DFT results

amorphous oxide of In and Ga in the atomic ratio 1:1, melt-quench model no. 8, without defects / HSE06 ΔSCF on r²SCAN geometries (remark: such values missed their lab check; a learned potential made the glass) / change in the mean O 1s − In 3d binding energy difference relative to crystalline In₂O₃: 0.19 eV / Δ[EB(O 1s) − EB(Ga 2p)] (mean binding energies, relative to crystalline β-Ga₂O₃): -0.30 eV